First-principles data

| formula | space group | system | method | remark | result |
|---|---|---|---|---|---|
| CaS2O6 | R3, no. 146 | - | SCAN+rVV10 | doubtful | hole eff. mass (directional harmonic avg.) 1.985 m₀ |
| NaLiCu2Br4 | I222 | - | LDA | - | hole eff. mass (directional harmonic avg.) 1.727 m₀ |
| Sc2AlP | Cmcm, no. 63 | - | r2SCAN | - | average volume per atom 19.9 Å3/atom |
| lanthanum platinum bismuthide (LaPtBi) | F-43m, no. 216 | lattice parameters set to ScPtBi values | r2SCAN | - | mean NN distance 2.812 Å; ⟨dNN⟩ (La site, 4-fold coordination) 2.812 Å |
| MgAg2GeS4 | I-4 | - | PBEsol | - | formation enthalpy -0.55 eV atom⁻¹ |
| SrLaIr2P2 | P-3m1 | - | PBEsol | - | calculated electronic band gap 0.00 eV |
| Li4SrSb2 | R-3m, no. 166 | - | PBEsol on HSE06 bands+SOC | - | electron mobility averaged over all directions at 300 K 75.60 cm2/V·s; basal-plane electron mobility at 300 K 64.34 cm2/V·s; μe along c at 300 K 98.13 cm2/V·s; μp at 300 K (isotropic average) 129.4 cm2/V·s; hole drift mobility μp (⊥ c, T = 300 K) 165.6 cm2/V·s; μh along c at 300 K 56.94 cm2/V·s |
| MgZn4Se5 | I-4m2 | - | LDA | - | calculated lowest direct bandgap 1.578 eV |
| InAl2N3 | P3m1, no. 156 | - | HISS | - | calculated lowest direct bandgap 2.868 eV |
| MoWSe4 | P-6m2, no. 187 | - | PBEsol+DMFT | - | largest screened d-shell local moment in the paramagnetic phase 0.037 μ_B; largest instantaneous d-shell magnetic moment 1.754 μ_B |
| barium hexafluorostannate (BaSnF6) | R-3m, no. 166 | - | DSH | - | calculated electronic band gap 11.18 eV |
| MgTiN2 | R-3m, no. 166 | - | B1WC | - | calculated electronic band gap 1.39 eV |